crystal & system & functional & remark & nearest-neighbor distance of La [Å] \\
\hline
interstitial La solute atom in hydrogenated amorphous silicon carbonitride SiCN:H (39% H) & charge +1 e, most stable site in each amorphous cell, cell-averaged & r2SCAN meta-GGA & this method missed its lab check; the glass is a bond-switching model & 2.25 \\